Relaxed structures from a DFT study of N2 adsorbed on Ru(0001) precovered with 1.3 hfac per nm²

They can include metastable forms and reference structures, such as a clean host or a free molecule. Learned potentials proposed many of the starting structures, and made any amorphous part.

A slab (C10F12H2N2O4Ru100), relaxed in rev-vdW-DF2 with the first 50 atoms held:
130
Lattice="13.5531 0 0 -6.7765 11.7373 0 0 0 25" pbc="T T F"
Ru 0 1.565 6
Ru 2.711 1.565 6
Ru 5.421 1.565 6
Ru 8.132 1.565 6
Ru 10.842 1.565 6
Ru -1.355 3.912 6
Ru 1.355 3.912 6
Ru 4.066 3.912 6
Ru 6.777 3.912 6
Ru 9.487 3.912 6
Ru -2.711 6.26 6
Ru 0 6.26 6
Ru 2.711 6.26 6
Ru 5.421 6.26 6
Ru 8.132 6.26 6
Ru -4.066 8.607 6
Ru -1.355 8.607 6
Ru 1.355 8.607 6
Ru 4.066 8.607 6
Ru 6.776 8.607 6
Ru -5.421 10.955 6
Ru -2.711 10.955 6
Ru 0 10.955 6
Ru 2.711 10.955 6
Ru 5.421 10.955 6
Ru 1.355 0.782 8.138
Ru 4.066 0.782 8.138
Ru 6.777 0.782 8.138
Ru 9.487 0.782 8.138
Ru 12.198 0.782 8.138
Ru 0 3.13 8.138
Ru 2.711 3.13 8.138
Ru 5.421 3.13 8.138
Ru 8.132 3.13 8.138
Ru 10.843 3.13 8.138
Ru -1.355 5.477 8.138
Ru 1.355 5.477 8.138
Ru 4.066 5.477 8.138
Ru 6.777 5.477 8.138
Ru 9.487 5.477 8.138
Ru -2.711 7.825 8.138
Ru 0 7.825 8.138
Ru 2.711 7.825 8.138
Ru 5.421 7.825 8.138
Ru 8.132 7.825 8.138
Ru -4.066 10.172 8.138
Ru -1.355 10.172 8.138
Ru 1.355 10.172 8.138
Ru 4.066 10.172 8.138
Ru 6.777 10.172 8.138
Ru 6.77 8.6 10.244
Ru 0.002 1.565 10.287
Ru 2.697 1.565 10.275
Ru 5.439 1.57 10.263
Ru 8.13 1.562 10.27
Ru 10.843 1.565 10.289
Ru -1.35 3.916 10.283
Ru 1.354 3.917 10.279
Ru 4.062 3.909 10.276
Ru 6.783 3.925 10.253
Ru 9.493 3.901 10.289
Ru 0.004 6.246 10.264
Ru -2.702 6.265 10.286
Ru 2.706 6.256 10.278
Ru 5.415 6.257 10.261
Ru 8.143 6.263 10.265
Ru -4.066 8.613 10.271
Ru -1.358 8.591 10.284
Ru 1.357 8.603 10.273
Ru 4.062 8.61 10.266
Ru -5.42 10.951 10.267
Ru -2.717 10.958 10.283
Ru 0.009 10.955 10.28
Ru 2.721 10.956 10.281
Ru 5.42 10.96 10.277
Ru 1.4 0.733 12.344
Ru 4.144 0.811 12.33
Ru 12.161 0.767 12.337
Ru 2.715 3.146 12.326
Ru 10.858 3.154 12.335
Ru -1.371 5.511 12.331
Ru 1.378 5.5 12.331
Ru 4.072 5.484 12.332
Ru 6.769 5.515 12.318
Ru 9.491 5.453 12.329
Ru 0.017 7.81 12.338
Ru 2.711 7.817 12.333
Ru 5.386 7.806 12.315
Ru -1.302 10.131 12.307
Ru 1.367 10.105 12.325
Ru 4.064 10.152 12.334
Ru 6.781 0.702 12.446
Ru 9.478 0.751 12.363
Ru 0.009 3.138 12.44
Ru 5.417 3.195 12.379
Ru 8.149 3.193 12.412
Ru -2.697 7.84 12.372
Ru 8.101 7.785 12.389
Ru 6.719 10.146 12.378
Ru -4.009 10.215 12.445
O 8.184 0.928 14.059
O 5.366 0.971 14.084
O -3.514 8.895 14.069
O -4.962 11.312 14.101
C 5.483 2.337 14.331
C -4.736 8.286 14.337
C 7.465 10.528 14.33
C 8.105 2.286 14.352
N 0.071 3.269 14.414
C 7.599 9.08 14.429
C 6.807 2.941 14.454
F 12.765 0.602 14.934
F 3.182 2.533 15.003
F 10.412 2.481 15.036
H 6.823 3.892 14.99
H 6.782 8.581 14.954
F -3.596 6.355 15.167
C 9.112 2.651 15.442
C 4.472 2.802 15.377
C 8.959 7.234 15.431
C 6.524 11.146 15.362
N 0.112 3.365 15.527
F 4.55 4.134 15.604
F 7.812 6.526 15.604
F 5.478 10.34 15.65
F 8.988 3.929 15.844
F 8.948 1.856 16.521
F -6.382 11.419 16.512
F 4.666 2.172 16.555
F -4.301 7.817 16.618

A slab (C10F12H2N2O4Ru100), relaxed in rev-vdW-DF2 with the first 50 atoms held:
130
Lattice="13.5531 0 0 -6.7765 11.7373 0 0 0 25" pbc="T T F"
Ru 0 1.565 6
Ru 2.711 1.565 6
Ru 5.421 1.565 6
Ru 8.132 1.565 6
Ru 10.842 1.565 6
Ru -1.355 3.912 6
Ru 1.355 3.912 6
Ru 4.066 3.912 6
Ru 6.777 3.912 6
Ru 9.487 3.912 6
Ru -2.711 6.26 6
Ru 0 6.26 6
Ru 2.711 6.26 6
Ru 5.421 6.26 6
Ru 8.132 6.26 6
Ru -4.066 8.607 6
Ru -1.355 8.607 6
Ru 1.355 8.607 6
Ru 4.066 8.607 6
Ru 6.776 8.607 6
Ru -5.421 10.955 6
Ru -2.711 10.955 6
Ru 0 10.955 6
Ru 2.711 10.955 6
Ru 5.421 10.955 6
Ru 1.355 0.782 8.138
Ru 4.066 0.782 8.138
Ru 6.777 0.782 8.138
Ru 9.487 0.782 8.138
Ru 12.198 0.782 8.138
Ru 0 3.13 8.138
Ru 2.711 3.13 8.138
Ru 5.421 3.13 8.138
Ru 8.132 3.13 8.138
Ru 10.843 3.13 8.138
Ru -1.355 5.477 8.138
Ru 1.355 5.477 8.138
Ru 4.066 5.477 8.138
Ru 6.777 5.477 8.138
Ru 9.487 5.477 8.138
Ru -2.711 7.825 8.138
Ru 0 7.825 8.138
Ru 2.711 7.825 8.138
Ru 5.421 7.825 8.138
Ru 8.132 7.825 8.138
Ru -4.066 10.172 8.138
Ru -1.355 10.172 8.138
Ru 1.355 10.172 8.138
Ru 4.066 10.172 8.138
Ru 6.777 10.172 8.138
Ru 1.365 3.917 10.246
Ru 2.709 10.966 10.246
Ru 0.005 1.568 10.282
Ru 2.708 1.557 10.276
Ru 5.415 1.562 10.279
Ru 8.131 1.573 10.271
Ru 10.852 1.562 10.265
Ru -1.357 3.909 10.254
Ru 4.077 3.905 10.275
Ru 6.772 3.908 10.267
Ru 9.477 3.923 10.263
Ru -2.703 6.256 10.281
Ru 0.008 6.272 10.261
Ru 2.725 6.264 10.293
Ru 5.428 6.265 10.278
Ru 8.136 6.263 10.28
Ru -4.067 8.605 10.289
Ru -1.354 8.599 10.285
Ru 1.362 8.609 10.271
Ru 4.063 8.611 10.274
Ru 6.788 8.598 10.283
Ru -0.013 10.948 10.268
Ru -5.414 10.955 10.293
Ru -2.72 10.954 10.281
Ru 5.426 10.954 10.286
Ru 1.384 0.764 12.344
Ru 4.064 0.778 12.338
Ru 6.77 0.781 12.329
Ru 9.43 0.799 12.308
Ru 2.725 3.124 12.33
Ru 5.405 3.095 12.335
Ru 8.093 3.082 12.316
Ru 1.393 5.435 12.304
Ru 4.059 5.41 12.32
Ru 9.529 5.44 12.346
Ru -2.698 7.837 12.342
Ru 5.381 7.829 12.345
Ru 8.143 7.833 12.328
Ru -4.063 10.157 12.344
Ru -1.387 10.185 12.334
Ru 6.798 10.176 12.335
Ru 12.173 0.827 12.355
Ru 0.029 3.126 12.367
Ru 10.77 3.089 12.432
Ru -1.33 5.481 12.374
Ru 6.773 5.464 12.438
Ru 0.046 7.82 12.362
Ru 1.336 10.229 12.375
Ru 4.069 10.215 12.391
Ru 2.721 7.756 12.455
O 11.761 2.029 14.113
O 10.321 4.493 14.111
O 1.313 8.034 14.089
O 4.144 7.989 14.092
C 1.429 9.402 14.333
C 4.051 9.354 14.35
C -0.673 2.811 14.359
C -2.002 5.068 14.375
N 6.817 5.503 14.414
C 2.755 10.004 14.448
C -0.802 4.259 14.466
F 0.68 0.927 15.006
H 0.037 4.752 14.962
F -2.911 7.227 14.953
F -0.862 9.618 15.046
F 6.37 9.597 14.977
H 2.771 10.963 14.971
C 0.26 2.174 15.385
C -2.113 6.195 15.396
C 5.075 9.796 15.394
C 0.434 9.875 15.393
N 6.847 5.538 15.532
F 1.37 2.919 15.595
F 0.529 11.207 15.616
F -0.915 6.728 15.707
F 4.957 11.102 15.704
F -2.682 5.752 16.537
F 4.935 9.082 16.532
F -0.362 2.019 16.575
F 0.649 9.246 16.57

A slab (C10F12H2N2O4Ru100), relaxed in rev-vdW-DF2 with the first 50 atoms held:
130
Lattice="13.5531 0 0 -6.7765 11.7373 0 0 0 25" pbc="T T F"
Ru 0 1.565 6
Ru 2.711 1.565 6
Ru 5.421 1.565 6
Ru 8.132 1.565 6
Ru 10.842 1.565 6
Ru -1.355 3.912 6
Ru 1.355 3.912 6
Ru 4.066 3.912 6
Ru 6.777 3.912 6
Ru 9.487 3.912 6
Ru -2.711 6.26 6
Ru 0 6.26 6
Ru 2.711 6.26 6
Ru 5.421 6.26 6
Ru 8.132 6.26 6
Ru -4.066 8.607 6
Ru -1.355 8.607 6
Ru 1.355 8.607 6
Ru 4.066 8.607 6
Ru 6.776 8.607 6
Ru -5.421 10.955 6
Ru -2.711 10.955 6
Ru 0 10.955 6
Ru 2.711 10.955 6
Ru 5.421 10.955 6
Ru 1.355 0.782 8.138
Ru 4.066 0.782 8.138
Ru 6.777 0.782 8.138
Ru 9.487 0.782 8.138
Ru 12.198 0.782 8.138
Ru 0 3.13 8.138
Ru 2.711 3.13 8.138
Ru 5.421 3.13 8.138
Ru 8.132 3.13 8.138
Ru 10.843 3.13 8.138
Ru -1.355 5.477 8.138
Ru 1.355 5.477 8.138
Ru 4.066 5.477 8.138
Ru 6.777 5.477 8.138
Ru 9.487 5.477 8.138
Ru -2.711 7.825 8.138
Ru 0 7.825 8.138
Ru 2.711 7.825 8.138
Ru 5.421 7.825 8.138
Ru 8.132 7.825 8.138
Ru -4.066 10.172 8.138
Ru -1.355 10.172 8.138
Ru 1.355 10.172 8.138
Ru 4.066 10.172 8.138
Ru 6.777 10.172 8.138
Ru 5.415 6.258 10.245
Ru -0.008 1.566 10.282
Ru 2.703 1.566 10.264
Ru 5.431 1.576 10.254
Ru 8.135 1.555 10.284
Ru 10.857 1.571 10.281
Ru -1.353 3.907 10.266
Ru 1.357 3.908 10.27
Ru 4.061 3.908 10.268
Ru 6.79 3.915 10.265
Ru 9.494 3.913 10.289
Ru -2.711 6.241 10.289
Ru 0.001 6.247 10.268
Ru 2.703 6.263 10.272
Ru 8.132 6.267 10.269
Ru -4.074 8.612 10.283
Ru -1.345 8.61 10.278
Ru 1.369 8.614 10.281
Ru 4.068 8.611 10.271
Ru 6.774 8.603 10.265
Ru -5.427 10.952 10.285
Ru -2.693 10.96 10.263
Ru 0.002 10.955 10.274
Ru 2.705 10.951 10.289
Ru 5.423 10.958 10.283
Ru 12.197 0.749 12.331
Ru 1.348 0.774 12.326
Ru 9.532 0.806 12.339
Ru 2.745 3.14 12.323
Ru 8.142 3.103 12.332
Ru 10.822 3.139 12.332
Ru 5.414 3.169 12.319
Ru -1.356 5.483 12.329
Ru 1.372 5.491 12.325
Ru 4.035 5.461 12.316
Ru -2.654 7.782 12.306
Ru 0.014 7.756 12.323
Ru 2.71 7.806 12.334
Ru -3.983 10.203 12.329
Ru 4.036 10.183 12.333
Ru 4.057 0.848 12.377
Ru 6.798 0.848 12.417
Ru 6.743 5.442 12.383
Ru 9.488 5.5 12.37
Ru 5.364 7.812 12.396
Ru 8.196 7.859 12.44
Ru -1.353 10.093 12.447
Ru 1.352 10.139 12.369
Ru 6.815 10.153 12.353
Ru 0.005 3.124 12.453
O 8.668 6.547 14.076
O 7.273 8.98 14.08
O 0.05 10.318 14.056
O -2.766 10.364 14.087
C 7.434 5.953 14.334
C 6.135 8.224 14.338
C -2.649 11.732 14.33
N 0.032 3.12 14.427
C 6.232 6.775 14.435
C -0.029 11.675 14.356
C 5.452 0.595 14.458
F 1.821 0.212 14.988
H 5.471 1.545 14.995
H 5.408 6.298 14.969
F 4.828 10.128 15.024
F 9.047 0.098 15.065
F 8.556 4.017 15.17
C 3.113 0.466 15.371
C 7.56 4.898 15.429
C 5.244 8.879 15.393
C 7.75 0.293 15.453
N 0.059 3.109 15.546
F 3.203 1.797 15.602
F 6.408 4.195 15.588
F 4.132 8.148 15.642
F 7.64 1.577 15.846
F 0.779 11.246 16.537
F -3.485 11.568 16.548
F 7.844 5.474 16.62
F 5.911 9.027 16.558

A slab (C10F12H2N2O4Ru100), relaxed in rev-vdW-DF2 with the first 50 atoms held:
130
Lattice="13.5531 0 0 -6.7765 11.7373 0 0 0 25" pbc="T T F"
Ru 0 1.565 6
Ru 2.711 1.565 6
Ru 5.421 1.565 6
Ru 8.132 1.565 6
Ru 10.842 1.565 6
Ru -1.355 3.912 6
Ru 1.355 3.912 6
Ru 4.066 3.912 6
Ru 6.777 3.912 6
Ru 9.487 3.912 6
Ru -2.711 6.26 6
Ru 0 6.26 6
Ru 2.711 6.26 6
Ru 5.421 6.26 6
Ru 8.132 6.26 6
Ru -4.066 8.607 6
Ru -1.355 8.607 6
Ru 1.355 8.607 6
Ru 4.066 8.607 6
Ru 6.776 8.607 6
Ru -5.421 10.955 6
Ru -2.711 10.955 6
Ru 0 10.955 6
Ru 2.711 10.955 6
Ru 5.421 10.955 6
Ru 1.355 0.782 8.138
Ru 4.066 0.782 8.138
Ru 6.777 0.782 8.138
Ru 9.487 0.782 8.138
Ru 12.198 0.782 8.138
Ru 0 3.13 8.138
Ru 2.711 3.13 8.138
Ru 5.421 3.13 8.138
Ru 8.132 3.13 8.138
Ru 10.843 3.13 8.138
Ru -1.355 5.477 8.138
Ru 1.355 5.477 8.138
Ru 4.066 5.477 8.138
Ru 6.777 5.477 8.138
Ru 9.487 5.477 8.138
Ru -2.711 7.825 8.138
Ru 0 7.825 8.138
Ru 2.711 7.825 8.138
Ru 5.421 7.825 8.138
Ru 8.132 7.825 8.138
Ru -4.066 10.172 8.138
Ru -1.355 10.172 8.138
Ru 1.355 10.172 8.138
Ru 4.066 10.172 8.138
Ru 6.777 10.172 8.138
Ru 8.135 1.54 10.243
Ru 10.838 1.548 10.246
Ru -0.005 1.565 10.276
Ru 2.713 1.565 10.272
Ru 5.421 1.565 10.274
Ru -1.361 3.896 10.28
Ru 1.356 3.894 10.287
Ru 4.068 3.906 10.285
Ru 6.78 3.913 10.283
Ru 9.49 3.926 10.261
Ru 0.006 6.238 10.263
Ru 2.705 6.232 10.253
Ru -2.711 6.261 10.277
Ru 5.422 6.259 10.28
Ru 8.121 6.261 10.277
Ru -4.061 8.607 10.281
Ru -1.35 8.601 10.283
Ru 1.355 8.611 10.253
Ru 4.061 8.596 10.287
Ru 6.77 8.611 10.276
Ru -5.421 10.943 10.273
Ru 2.718 10.938 10.28
Ru -2.716 10.958 10.282
Ru -0.01 10.951 10.277
Ru 5.428 10.95 10.287
Ru 1.357 0.777 12.335
Ru 4.062 0.791 12.334
Ru 6.767 0.822 12.317
Ru 9.491 0.79 12.304
Ru 12.208 0.779 12.33
Ru 0.023 3.102 12.342
Ru 2.715 3.116 12.341
Ru 5.4 3.124 12.345
Ru 1.357 5.431 12.319
Ru 4.075 5.465 12.329
Ru 5.42 7.815 12.334
Ru -2.705 7.865 12.333
Ru -4.047 10.213 12.326
Ru 6.756 10.208 12.33
Ru 8.123 3.094 12.354
Ru 10.853 3.091 12.386
Ru -1.396 5.46 12.352
Ru 6.805 5.468 12.369
Ru 9.498 5.532 12.431
Ru 0.007 7.802 12.36
Ru 2.719 7.784 12.368
Ru 8.126 7.891 12.432
Ru -1.311 10.187 12.363
Ru 1.346 10.248 12.443
Ru 4.033 10.167 12.365
O -2.648 5.232 14.114
O 8.067 5.154 14.111
O -0.065 9.909 14.116
O 2.781 9.905 14.117
C 8.202 3.802 14.357
C 10.817 3.878 14.381
N 8.124 7.937 14.414
C 2.666 8.546 14.361
C 0.046 8.552 14.367
C 9.531 3.214 14.467
C 1.354 7.923 14.459
F -2.283 8.181 14.9
H 9.555 2.24 14.962
F 5.901 3.583 15.021
F -0.427 3.746 15.048
H 1.353 6.948 14.952
F 4.98 8.332 14.991
C 7.19 3.294 15.379
C -1.706 3.421 15.41
C -0.989 8.077 15.383
C 3.692 8.053 15.377
N 8.132 7.94 15.531
F 7.267 1.953 15.55
F 11.816 2.083 15.606
F 3.62 6.716 15.569
F -0.808 6.795 15.744
F -0.956 8.836 16.497
F 7.388 3.873 16.584
F -1.925 4.016 16.604
F 3.52 8.652 16.574
